Simulation summary

Crystal & Space group & Functional & Remark & E_form [eV/atom] & expt. \\
\hline
Co5AlCu & I4mm, tetragonal & HSE06 & doubtful: it includes the strain energy of another functional's geometry & -0.11 & - \\
Cd2SnSe3 & P-3m1, trigonal & revTPSS & doubtful: it includes the strain energy of another functional's geometry & -0.50 & - \\
BaSrScFeO6 & F-43m & r²SCAN & not the ground state & -2.76 & - \\
GeSe2 & P41212, tetragonal & PBEsol+D3(BJ) & doubtful: it includes the strain energy of another functional's geometry & -0.10 & GeSe2 (phase not stated): formation enthalpy -90 kJ/mol (298 K) \\
Mg3Be2Se4Te & R3m, rhombohedral & r²SCAN & - & -1.04 & - \\
SnSe & I4/mmm, tetragonal & HSE06 & doubtful: it includes the strain energy of another functional's geometry & -0.37 & SnSe (Pnma): formation enthalpy -21.7 kcal/mol (298 K, hot-zone calorimetry) \\
Rh3Ni3Cu2Al8 & P4/mmm, tetragonal & BEEF-vdW & - & -0.69 & - \\
C46H44N6S2 & P-1, triclinic & rVV10 & - & -0.05 & - \\
BiCuO2 & R-3m, rhombohedral & RPA@r2SCAN & doubtful: it includes the strain energy of another functional's geometry & -0.92 & - \\
BaSrGe4O6 & Amm2, orthorhombic & SevenNet-l3i5 (machine-learned potential) & - & -1.87 & - \\
Cs2KRbS6 & Cm, monoclinic & LDA & doubtful: it includes the strain energy of another functional's geometry & -0.95 & - \\
Ti3HfCN3 & P4/mmm, tetragonal & r²SCAN & - & -1.70 & - \\